Q: What does GAM give for the (010) surface of Pb3S2Se [C2/c] (12.7 Å film) (remark: doubtful: it includes the strain energy of another functional's geometry)?
A: The specific surface energy is 0.17 J m-2.

Task: estimate the vdW-DF-C09 result for the (101) surface of Cr2Rh3Zn [P4/mmm] (11.3 Å film) (remark: doubtful: it includes the strain energy of another functional's geometry).
Answer: specific surface energy 2.56 J m-2

Task: estimate the hybrid DFT (HSE06) result for the Hf$_2$ZrNbN$_4$(11-20) surface [R-3m] (7.9 Å thick layer) (remark: doubtful: it includes the strain energy of another functional's geometry).
Answer: specific surface energy 2.79 J m-2

Q: What does Stillinger-Weber (force field) give for the CdZn$_3$S$_3$Te(010) surface [Cm] (9.9 Å thick layer)?
A: The specific surface energy is 0.83 J m-2.

Q: What does optB86b-vdW give for the Ir$_3$Ga$_2$Al(101) surface [P4/mmm] (8.6 Å thick layer) (remark: doubtful: it includes the strain energy of another functional's geometry)?
A: The specific surface energy is 2.35 J m-2.

Task: estimate the DFT (r2SCAN) result for the (10-10) surface of SrPtIn [P-62m] (19.7 Å film).
Answer: specific surface energy 0.82 J m-2

Q: What does r2SCAN+SOC give for the MgAuCu₂(100) surface [I4/mmm] (7.7 Å thick layer) (remark: doubtful: it includes the strain energy of another functional's geometry)?
A: The specific surface energy is 1.29 J m-2.

Q: What does DFT (r2SCAN) give for the Ta₂NbWRu₂(100) surface [Cmmm] (4.4 Å thick layer)?
A: The specific surface energy is 2.57 J m-2.

Q: What does DFT-LDA give for the (110) surface of VNi2Al [P4/mmm] (3.7 Å film) (remark: doubtful: it includes the strain energy of another functional's geometry)?
A: The specific surface energy is 2.47 J m-2.

Q: What does PET-OMAD-S (machine-learned potential) give for the Pt$_4$Pd$_4$Zn(110) surface [I4/mmm] (5.8 Å thick layer)?
A: The specific surface energy is 1.83 J m-2.

Q: What does DFT-LDA give for the AgSnSb(110) surface [F-43m] (4.8 Å thick layer) (remark: doubtful: it includes the strain energy of another functional's geometry)?
A: The specific surface energy is 0.60 J m-2.

Task: estimate the DFT (r2SCAN) result for the SrPt$_2$CuSi$_2$(10-10) surface [P-3m1] (3.6 Å thick layer).
Answer: specific surface energy 1.64 J m-2

Q: What does DFT (r2SCAN) give for the (010) surface of BaAuSbSe3 [P21/m] (6.1 Å film)?
A: The specific surface energy is 0.40 J m-2.

Q: What does MACE-MPA-0 (machine-learned potential) give for the AuCoS$_2$(010) surface [P2/c] (16.6 Å thick layer)?
A: The specific surface energy is 0.52 J m-2.

Q: What does DFT (PBEsol) give for the Au$_8$Al(101) surface [I4/mmm] (3.6 Å thick layer)?
A: The specific surface energy is 1.22 J m-2.

Task: estimate the PET-OMat-S (machine-learned potential) result for the CoCr$_2$Se$_4$(001) surface [C2/m] (16.3 Å thick layer).
Answer: specific surface energy 1.04 J m-2

Q: What does PET-MAD-S 1.6 (machine-learned potential) give for the (11-20) surface of BaPdAs [P-6m2] (8.6 Å film)?
A: The specific surface energy is 0.85 J m-2.

Task: estimate the mBEEF result for the (11-20) surface of Ta2WMoP4 [P-6m2] (8.1 Å film) (remark: doubtful: it includes the strain energy of another functional's geometry).
Answer: specific surface energy 2.45 J m-2

Q: What does hybrid DFT (HSE06) give for the In$_5$NP$_2$Sb$_2$(11-20) surface [R3m] (8.4 Å thick layer) (remark: doubtful: it includes the strain energy of another functional's geometry)?
A: The specific surface energy is 0.23 J m-2.

Q: What does vdW-DF-cx give for the (100) surface of RuO$_2$ (ruthenium dioxide) [C2/m] (13.8 Å thick layer) (remark: doubtful: it includes the strain energy of another functional's geometry)?
A: The specific surface energy is 1.40 J m-2.

Q: What does PET-MAD-S 1.6 (machine-learned potential) give for the (100) surface of MgAuZn2 [I-4m2] (6.1 Å film)?
A: The specific surface energy is 1.00 J m-2.

Task: estimate the PET-OMat-S (machine-learned potential) result for the PdCu$_3$(100) surface [I4/mmm] (3.7 Å thick layer).
Answer: specific surface energy 1.57 J m-2

Task: estimate the optB88-vdW result for the Fe$_2$Ni$_7$(0001) surface [P-31m] (18.1 Å thick layer) (remark: doubtful: it includes the strain energy of another functional's geometry).
Answer: specific surface energy 2.31 J m-2

Q: What does mBEEF give for the ScAl$_2$(11-20) surface [P6/mmm] (13.4 Å thick layer) (remark: doubtful: it includes the strain energy of another functional's geometry)?
A: The specific surface energy is 1.27 J m-2.